DFT results

WF6 adsorbed on Mo(110), with half a layer of O in threefold hollows (2×1), coverage 0.89 per nm², intact | vdW-DF2 | shortest bond length between an W atom of the adsorbate and an O atom of the surface 2.02 Å